Calculated properties

r2SCAN+rVV10 run on calcium scandium indium telluride (CaSc7In8Te16) (#2) finished: theoretical band gap = 0.00 eV
r2SCANh run on barium ruthenium oxide (BaRuO3) (#31) finished: theoretical band gap = 1.33 eV
r2SCAN+D4 run on W6PoSe6S5 (P31m) finished: theoretical band gap = 1.01 eV
HSE06 hybrid DFT run on ordered SnSe0.5S0.5 (#160) finished: theoretical band gap = 0.26 eV
DD-r2SCANH with spin-orbit coupling run on calcium lanthanum hydride (Ca3LaH9) (#164) finished: theoretical band gap = 2.33 eV
GW (G0W0@r2SCAN) run on CaB2C2 (#140) finished: theoretical band gap = 1.02 eV
r2SCANh run on zinc palladium tin oxide (Zn15PdSn8O32) (#2) finished: theoretical band gap = 0.95 eV
HSE06 hybrid DFT run on Mg24HgZn7O32 (P4/mmm) finished: theoretical band gap = 2.56 eV
r2SCAN meta-GGA run on KPO3 (#198) finished: theoretical band gap = 5.87 eV
HSE06 hybrid DFT run on SiSF2 (Amm2) finished: theoretical band gap = 5.32 eV
r2SCAN meta-GGA run on Na3PtAg2Sn3 (P-62m) finished: theoretical band gap = 0.00 eV
r2SCAN meta-GGA run on CsCa2SmCu8Si6As2 (#123) (remark: 4f levels left out) finished: theoretical band gap = 0.00 eV
r2SCAN meta-GGA run on sodium tantalum oxide (Na3TaO4) (#217) finished: theoretical band gap = 5.26 eV
r2SCANh run on lithium hafnium selenide (Li2HfSe3) (#12) finished: theoretical band gap = 2.14 eV
HSE06 hybrid DFT run on strontium lutetium scandium oxide (Sr3LuScO6) (#167) finished: theoretical band gap = 5.37 eV
r2SCAN meta-GGA run on In2TeO5 (#62) finished: theoretical band gap = 1.93 eV